Mg2Rh5NiB2 [P4/mbm], neutral H_i defect, 40-atom cell; r2SCAN; maximum host-atom displacement Δr_max: 0.217 Å
In2B3N5 [Cm], neutral V_N defect (site 5 of 5), 30-atom cell; r2SCAN; maximum host-atom displacement Δr_max: 0.453 Å
Mo2Ge3 [C2/m], neutral Ge interstitial, 30-atom cell; r2SCAN; maximum host-atom displacement Δr_max: 0.594 Å
Nb2VCN2 [P3m1], neutral N interstitial, 48-atom cell; r2SCAN; maximum host-atom displacement Δr_max: 0.646 Å
Ta8Nb [I4/mmm], neutral O_i defect, 27-atom cell; r2SCAN; maximum host-atom displacement Δr_max: 0.371 Å
Fe6AlSn [P4/mmm], neutral B interstitial, 32-atom cell; PBEsol; maximum host-atom displacement Δr_max: 0.496 Å
MgFeCr3AlO8 [R3m], neutral H_i defect, 28-atom cell; r2SCAN (remark: not the ground state); maximum host-atom displacement Δr_max: 0.675 Å
ZrCuGa [P-6m2], neutral Cu interstitial, 36-atom cell; r2SCAN; maximum host-atom displacement Δr_max: 0.352 Å
In2Ga3As4Sb [I-4m2], neutral As_i defect, 30-atom cell; r2SCAN; maximum host-atom displacement Δr_max: 0.174 Å
SrCuO6I [P312], neutral O_i defect, 27-atom cell; HSE06; maximum host-atom displacement Δr_max: 0.332 Å
Ga5AlAs3Sb3 [Cm], neutral F interstitial, 36-atom cell; r2SCAN; maximum host-atom displacement Δr_max: 0.440 Å
BeAl2Te4 [I-4], neutral Xe interstitial, 35-atom cell; r2SCAN; maximum host-atom displacement Δr_max: 2.137 Å